DFT results

Compound	Symmetry	Case	Theory	Remark	Result	expt.
In$_{3}$GaAs$_{2}$P$_{2}$	Pmm2	-	DFT (PBEsol)	without LO-TO splitting	top zone-centre optical mode 329 1/cm	-
TiTaMoAl	Pmmm	-	DFT (PBEsol)	doubtful: it relaxed to a cell whose proportions differ from the given one's by over 8%	bulk modulus B$_{0}$ 179 GPa	-
In$_{3}$Al$_{3}$NP$_{5}$	P3m1	at 3 gigapascals	PET-OMat-S (machine-learned potential)	-	lowest q = 0 optical phonon frequency ν$_{opt}$ (minus sign if imaginary) 35.76 1/cm	-
Sc$_{4}$Mo$_{2}$AsTe	Cmmm	-	SG4	-	electronic density of states near the Fermi level (within about 0.2 eV) 1.133 states/eV per atom	-
Co$_{2}$GaGe$_{2}$	P$\bar{3}$m1	-	HSEsol	-	electronic density of states near the Fermi level (within about 0.2 eV) 0.226 states/eV per atom	-
MgInBr2Cl	P4/mmm	-	SevenNet-0 (machine-learned potential)	without LO-TO splitting	top zone-centre optical mode 272 1/cm	-
Ba$_{2}$Sr$_{2}$Ag	P4/mmm	same cell size and shape as Ba$_{2}$Sr$_{2}$Cu	DFT (r2SCAN)	-	ρλ figure of merit for c-axis transport 28.76 10⁻¹⁶ Ω m²	-
TiVGe	P4/nmm	-	HSE12s+SOC	-	electronic density of states near the Fermi level (within about 0.4 eV) 0.427 states/eV per atom	-
Cu$_{2}$CdSnSSe$_{3}$	Cm	-	HISS	-	calculated band gap E$_{g}$ 1.35 eV	-
chalcopyrite AgInSe$_{2}$	I$\bar{4}$2d	-	hybrid DFT (HSE06)	-	calculated band gap E$_{g}$ 0.93 eV	band gap = 1.25 eV (chalcopyrite)
CuGaGe	P4/nmm	-	DFT (PBEsol)	without LO-TO splitting	top zone-centre optical mode 216 1/cm	-
CdSiS3	R-3	-	DFT (PBEsol)	-	heat of formation -0.57 eV atom⁻¹	-
Cd3HgSeTe3	R3m	-	PET-OMAD-S (machine-learned potential)	-	average volume per atom 32.8 A^3/atom	-
HfAl$_{5}$	Cmmm	uniaxial strain ε = +1% along [001]	hybrid DFT (HSE06)	-	calculated band gap E$_{g}$ 0.00 eV	-
stannite Cu$_{2}$HgGeTe$_{4}$	I$\bar{4}$2m	-	hybrid DFT (HSE06)	-	calculated band gap E$_{g}$ 0.43 eV	-
Ba$_{5}$P$_{4}$	Cmce	(001) in-plane biaxial strain of +3%	GLLB-SC	-	calculated direct band gap 2.432 eV	-
hexagonal diamond Si	-	(10$\bar{1}$0) in-plane biaxial strain of -1.5%	rSCAN	-	calculated direct band gap 1.011 eV	unstrained Si (Fd-3m): smallest direct gap = 3.4 eV (298 K, at Γ)
CoNiIr$_{4}$	P4/mmm	-	hybrid DFT (HSE06)	doubtful; without LO-TO splitting	top zone-centre optical mode 252 1/cm	-
Sc$_{2}$GeS$_{4}$	R$\bar{3}$m	-	HSE06+D3(BJ)	-	calculated band gap E$_{g}$ 0.00 eV	-
Li$_{2}$CuBi	F$\bar{4}$3m	-	DFT (r2SCAN)	-	electronic density of states near the Fermi level (within about 0.2 eV) 0.008 states/eV per atom	-
TiIr$_{2}$	Cmmm	-	PET-OMat-S (machine-learned potential)	-	heat of formation -0.78 eV atom⁻¹	-
Ge$_{4}$S$_{7}$O	Cm	-	BEEF-vdW	doubtful: the cell and its end members may not have kept one structure	mixing energy relative to GeS$_{2}$ and GeO$_{2}$ in the P63mc structure 62.27 meV/atom	-
BaSrSbCl	R3m	-	DFT (PBEsol)	-	average volume per atom 35.8 A^3/atom	-
ScZrV2Sb2	I4mm	-	hybrid DFT (HSE06)	-	C33 222.6 GPa; C44 57.07 GPa; Poisson's ratio (Voigt–Reuss–Hill average) 0.291; longitudinal sound speed in the polycrystalline material 5.515 km/s; transverse sound velocity v$_{t}$ of the polycrystalline aggregate 2.994 km/s; θ$_{D}$^el 372.0 K	-
NiSiO$_{3}$	R$\bar{3}$	uniaxial strain ε = -1.5% along [0001]	hybrid DFT (HSE06)	-	average volume per atom 8.6 A^3/atom	-
TiRhCu	C2/c	(010) in-plane biaxial strain of +3%	DFT (r2SCAN)	-	lowest q = 0 optical phonon frequency ν$_{opt}$ (minus sign if imaginary) 42.62 1/cm	-
TiSnS4	P-3m1	+2.25% biaxial strain in the (0001) plane	PBEsol on HSE06 bands + spin-orbit coupling	doubtful	μ$_{h}$ (300 K, directional average) 19.00 cm2/V·s; average hole mobility in the strained plane at 300 K 9.964 cm2/V·s; out-of-plane hole mobility at 300 K (normal to the strain plane) 37.07 cm2/V·s	-
NaICl$_{2}$	P6$_{3}$/mmc	-	DFT (PBEsol)	-	average ε$_{∞}$ 3.296; static refractive index n(0) averaged over directions 1.815	-
HfRhPtPd	Pmmm	-	DFT (PBEsol)	-	heat of formation -0.93 eV atom⁻¹	-
Au$_{2}$In	I4/mmm	-	DFT-LDA	-	average volume per atom 18.1 A^3/atom	-
HfTiZr2S6Se2	Cm	-	MACE-MPA-0+D3(BJ) (machine-learned potential)	doubtful: the cell and its end members may not have kept one structure	mixing energy relative to HfZrS$_{3}$Se and TiZrS$_{3}$Se in the Pm structure 3.280 meV/atom	-
Sb$_{2}$Se$_{5}$	C2/c	-	DFT (r2SCAN)	-	lowest q = 0 optical phonon frequency ν$_{opt}$ (minus sign if imaginary) 25.95 1/cm	-